crystal & space group & theory & direction-averaged optical dielectric constant & mean long-wavelength refractive index \\
\hline
Cd1 Mg2 Te3 & Cc, monoclinic & PBEsol & 6.430 & 2.536 \\